CaYPd5Ge2 (space group P4/mmm)
functional: MVS
density of states N(E) averaged over approximately E_F ± 0.4 eV: 0.465 states/eV per atom